Computed values

HCOOH* dissociation to HCOO* + H* on CH3C/Rh(111) with 4.0 CH3C species/nm², slab area 1.01 × 10⁻¹⁴ cm² per cell
functional: harmonic transition-state theory on r²SCAN+rVV10//rev-vdW-DF2
remark: the same calculation in rev-vdW-DF2 missed its lab check on clean surfaces' barriers; any barrier to entering the layer is left out; the slab's lower magnetic state isn't used
log10 of the reactive sticking probability at 300 °C, assuming no blocking by the layer: 0.0

the reaction SiF2* → SiF* + F* on Mo(110) precovered with 10.7 O per nm², 1.12 nm² cell
functional: harmonic transition-state theory on rev-vdW-DF2
remark: this method missed its lab check on clean surfaces' barriers; the layer has a lower arrangement that the search missed; the layer rearranges into a higher form than its reference, and a lower one may exist; any barrier to entering the layer is left out
log10 of the reactive sticking probability at 300 °C, assuming no blocking by the layer: 0.0